With r²SCAN+D3(BJ)-ATM, we obtain for In substituting for Pd (site 1 of 3) in Sr2Pd4CuSn3 (P-4m2) (1 in 16) a substitution energy E_sub of 0.83 eV.
Calculations on a neutral Sb-on-In antisite defect (Sb_{In}) (site 1 of 2) in tetragonal Pd12In3Sb (P4/mmm, no. 123) (32-atom cell, chemical potentials of the pure elements) with optPBE-vdW (remark: doubtful: it includes the strain energy of another functional's geometry) yield a formation enthalpy of -0.02 eV.
Calculations on a neutral missing Mo atom (v_{Mo}) (site 2 of 3) in orthorhombic Mo3Rh5 (Amm2, no. 38) (32-atom host supercell, Mo-rich regime) with MACE-MPA-0 (machine-learned potential) yield a formation enthalpy of 2.12 eV.
With r²SCAN+D3(BJ)-ATM, we obtain for rhombohedral Sc6BiO12 (R-3, no. 148) an atomic volume of 11.7 Å³ per atom.
Calculations on the (100) surface of WCo2Ni (I-4m2) (7.1 Å film) with vdW-DF-cx yield a work function Φ of 4.46 eV.
With DFT (r2SCAN), we obtain for a (001)-oriented surface of orthorhombic MgPd2As (Pnma, no. 62) (11.2 Å thick film) a mean nearest-neighbour (NN) spacing of 2.538 angstrom, a height difference between the highest and lowest nuclei in the film of 10.09 angstrom and a minimum distance between any two atoms of 2.422 angstrom.
With DFT-PBEsol, we obtain for Cd substituting for Hg (Cd_{Hg}) (site 5 of 5) in monoclinic Hg5Zn2Se2Te5 (Cm, no. 8) (on 1 of 15 sublattice sites) a lattice parameter a of 7.687 angstrom, a b-axis lattice constant of 4.437 angstrom, a unit cell dimension c of 25.56 angstrom, an average nearest-neighbor distance at the 4-coordinate dopant site of 2.776 angstrom and a ΔV/V (per-atom volumes) of -0.057 %.
With DFT (r2SCAN), we obtain for monoclinic SrPt2As2 (P2_1/c, no. 14) an atomic volume of 20.1 Å³ per atom.
Calculations on YScCu2O4 (P-3m1) with DFT-PBEsol yield a lattice parameter a of 3.366 angstrom and a unit cell dimension c of 11.27 angstrom.
Calculations on P substituting for N (P_{N}) in monoclinic Ga4NAs3 (Pm, no. 6) (on 1 of 4 sublattice sites) with PBEsol0 (remark: doubtful) yield a calculated widest gap in the density of states around E_F of 0.294 eV and a calculated HOMO-LUMO gap of 0.294 eV.
Calculations on a neutral missing Zr atom (v_{Zr}) (next to 3 C and 2 O) in monoclinic Zr8C4O3 (C2/m, no. 12) (30-atom supercell) with r²SCAN+SOC yield an electronic density of states near the Fermi level (within about 0.4 eV) of 0.291 states/eV per atom.
Calculations on the (010) surface of FrSeO2F (P21/m) (13.2 Å film) with hybrid DFT (HSE06) yield a mean nearest-neighbour (NN) spacing of 1.968 angstrom, a height difference between the highest and lowest nuclei in the film of 12.35 angstrom and a minimum distance between any two atoms of 1.619 angstrom.
With DFT (r2SCAN), we obtain for a neutral missing O atom (v_{O}) (site 3 of 3) in monoclinic Sc5NO5 (C2/m, no. 12) (33-atom supercell) an avg. 1NN radial relaxation around the defect (+ outward, − inward) of 0.035 angstrom and a maximum atomic displacement in the host lattice of 0.073 angstrom.
With DFT-PBEsol, we obtain for the (10-10) surface of YAuO2 (P63/mmc) (6.1 Å film) a CBM depth below vacuum of 2.85 eV.
With MACE-MPA-0 (machine-learned potential), we obtain for a neutral missing Rh atom (v_{Rh}) in orthorhombic IrRh (Pmmn, no. 59) (32-atom host supercell, Ir-rich regime) a formation enthalpy of 1.88 eV.
With DFT-PBEsol, we obtain for Hf4Si4Te3S (I4mm) a density ρ of 8.607 g/cm³, a mean nearest-neighbour (NN) spacing of 2.694 angstrom, a lattice parameter a of 5.075 angstrom, a unit cell dimension c of 18.60 angstrom, a mean bond length at the S site for 5-fold coordination of 2.850 angstrom and a mean bond length at the Te site for 5-fold coordination of 2.998 angstrom.